When the decomposition of surface-bound SiBr2CH3 to surface-bound SiBrCH3 and bromine adatom on Mo(110) is calculated with harmonic transition-state theory on optB88-vdW//rev-vdW-DF2 (remark: the same calculation in rev-vdW-DF2 missed its lab check on barriers; further bonds break past the saddle), the log10 of the reverse rate constant in s⁻¹ at 300 °C, per site at unit coverages is -4.2. When the surface step Ru(dmbd)(CO)3* → Ru(CO)3* + dmbd* on Ru(0001) (dmbd: 2,3-dimethylbutadiene) is calculated with harmonic transition-state theory on optB88-vdW//rev-vdW-DF2 (remark: the same calculation in rev-vdW-DF2 missed its lab check on barriers; a ligand is bound by another atom than usual; the path may rise further; only an estimate, as no saddle converged), the log10 of the reverse rate constant in s⁻¹ at 300 °C, per site at unit coverages is -1.7.